Calculated properties

r²SCAN predicts that Lu2Hf3N6 (space group C2/m) has a magnetic moment per atom of 0.00 Bohr magnetons per atom.